{"compound": "Ag2SnTiS4", "space_group": "Pmn21", "system": "Bi substituting for Sn, 1 in 4", "method": "HSE", "remark": "doubtful: it includes the strain energy of another functional's geometry", "ΔE_sub [eV]": 1.08}
{"compound": "Mg₄Ac₈Ni₄O₂₃N", "space_group": "P4mm, No. 99", "method": "BEEF-vdW", "largest atomic spin magnetic moment [μ_B]": 0.512}
{"compound": "Zn₃S₂Se(11-20) slab", "space_group": "P3m1, No. 156", "system": "slab thickness = 5.8 Å", "method": "r²SCAN", "IP [eV]": 6.14}
{"compound": "HfRh₆Ge₃P", "space_group": "P-6m2, No. 187", "system": "neutral hafnium-on-germanium antisite (Hf_Ge), supercell size: 33 atoms, reference: pure elements", "method": "r²SCAN", "formation enthalpy [eV]": 0.54}
{"compound": "trirutile WV₂O₆(100) slab", "system": "slab thickness = 4.6 Å", "method": "HSE", "IP [eV]": 6.77}
{"compound": "Sc₂NbPt₉", "space_group": "P4/mmm, No. 123", "system": "iridium at the platinum position (Ir_Pt) (site 2 of 4), substituted fraction x = 1/18", "method": "SOGGA11", "ΔE_sub [eV]": 0.77}
{"compound": "Ta3NbW4", "space_group": "Pmmm", "system": "neutral Ta vacancy (site 2 of 2), 32-atom cell", "method": "HSE03", "density of states within about 0.4 eV of the Fermi energy [states/eV per atom]": 0.696}
{"compound": "Sc₂GeTe₄", "space_group": "I-4m2, No. 119", "method": "GGA-PBEsol", "lowest ω_opt(Γ) (< 0 if imaginary) [cm^-1]": 11.23}
{"compound": "Se₈TeO₃", "space_group": "C2, No. 5", "method": "rev-vdW-DF2", "avg. distance from Te to its 2 NNs [Å]": 2.599, "avg. distance from O to its 2 NNs [Å]": 1.908}
{"compound": "Si₄CGe₃", "space_group": "P-4m2, No. 115", "system": "neutral germanium vacancy defect (Vac_Ge) (site 1 of 2), cell size N_atoms = 64", "method": "GFN1-xTB (tight binding)", "density of states within about 0.4 eV of the Fermi energy [states/eV per atom]": 0.090}
{"compound": "La₅CSe₄", "space_group": "I4, No. 79", "system": "neutral interstitial lanthanum (Laᵢ), cell size N_atoms = 40", "method": "optPBE-vdW", "density of states within about 0.4 eV of the Fermi energy [states/eV per atom]": 0.514}
{"compound": "NbSn₄S₈Se₂", "space_group": "P-3m1, No. 164", "method": "LDA", "density of states within about 0.4 eV of the Fermi energy [states/eV per atom]": 0.188}
{"compound": "Ba₃Mg₄Zn₂Sb₆", "space_group": "P31m, No. 157", "method": "PET-OMat-S (machine-learned potential)", "V/N [A^3/atom]": 32.1}
{"compound": "In₂Ga₂S₅Se(100) slab", "space_group": "C2, No. 5", "system": "slab thickness = 18.6 Å", "method": "HSE", "remark": "doubtful: the cells may differ in a second way, such as a distortion that only some of them made, so their differences needn't come from the stated change", "IP [eV]": 6.75}
{"compound": "NbPd", "space_group": "C2/m", "method": "r²SCAN", "lattice parameter along the a axis [Å]": 9.247, "b-axis lattice constant [Å]": 2.860, "lattice parameter c [Å]": 5.066, "ρ [g cm⁻³]": 10.08, "⟨dNN⟩ [Å]": 2.694, "angle between the a and c axes of the conventional cell [degrees]": 101.4}
{"compound": "Mg₄IrRh₃", "space_group": "R-3m, No. 166", "system": "neutral iridium vacancy defect (Vac_Ir), supercell size: 32 atoms, reference: pure elements", "method": "r²SCAN", "formation enthalpy [eV]": 0.83}
{"compound": "Hf3Zn3N", "space_group": "Fd-3m", "system": "Ta substituting for Hf, 1 in 12", "method": "GGA-PBEsol", "ΔE_sub [eV]": 0.60}
{"compound": "LaRhSn3", "space_group": "I4mm", "system": "(100) surface, 9.5 Å film", "method": "HISS+SOC", "density of states within about 0.2 eV of the Fermi energy [states/eV per atom]": 0.370}
{"compound": "ZnWN₂(11-20) slab", "space_group": "P6₃/mmc, No. 194", "system": "slab thickness = 5.8 Å", "method": "HSE", "⟨dNN⟩ [Å]": 1.900, "vertical distance between the film's topmost and bottommost nuclei [Å]": 4.919, "shortest interatomic distance d_min [Å]": 1.852}
{"compound": "MnAuZn₂(100) slab", "space_group": "I-4m2, No. 119", "system": "slab thickness = 4.0 Å", "method": "HSE", "magnetic moment [μ_B/atom]": 1.18}
{"compound": "Ca₃YNi₈", "space_group": "Cm, No. 8", "system": "neutral yttrium-on-calcium antisite (Y_Ca) (next to 3 Ca, 12 Ni and 1 Y), cell size N_atoms = 36", "method": "r²SCAN+rVV10", "density of states within about 0.4 eV of the Fermi energy [states/eV per atom]": 0.799}
{"compound": "Ti₃HfCN₃", "space_group": "Pm-3m, No. 221", "method": "GGA-PBEsol", "density of states within about 0.4 eV of the Fermi energy [states/eV per atom]": 0.369}
{"compound": "NaSrCuF₆", "space_group": "P312, No. 149", "method": "DD-r²SCANH", "remark": "doubtful", "calculated largest energy gap near the Fermi level [eV]": 7.563}
{"compound": "IrRhCoNi(11-20) slab", "space_group": "R3m, No. 160", "system": "slab thickness = 3.9 Å", "method": "GGA-PBEsol", "magnetic moment [μ_B/atom]": 0.60}